Within TASK, a near-interface V_O in the nitrided-SiO2-on-Si(001) system (at a depth of 4.0 Å in amorphous SiO2 from interface 1, 2-fold coordinated by Si) (remark: one site in one model; shallow levels aren't counted) is found to have a stable charge across the gap of Si of 0.00 e. Within DFT-HSE06, an O-vacancy defect near the Al-doped HfO2/SiO2/Si(001) interfaces (0.5 Å into the amorphous SiO2 from interface 2, the first interface of SiO2 with HfO2) (remark: one site in one model; shallow levels aren't counted) is found to have a stable charge across the gap of Si of 0.00 e. Within DFT-r2SCAN, N-vacancy defect near the interface between Si3N4 and Si(111) (at a depth of 2.4 Å in amorphous Si3N4 from interface 1, 3-fold coordinated by Si) (remark: one site in one model; shallow levels aren't counted) is found to have a stable charge across the gap of Si of 1 e. Within HISS, DB_Si (Si2O back-bond configuration) with added Br near the HfO2/Si(001) interface (interface 1 (HfO2 on the upper Si(001) face), 0.5 Å into the Si) (remark: one site in one model; shallow levels aren't counted; a lower structure may be missing; the passivant also bonds to other atoms) is found to have a stable charge across the gap of Si of 0.00 e. the N_Si–H complex near the Si(001)/Si4O5N2 interface (Si side of interface 1, d = 3.9 Å) was studied in HISS (remark: one site in one model; shallow levels aren't counted), where its stable charge across the gap of Si equals 0.00 e.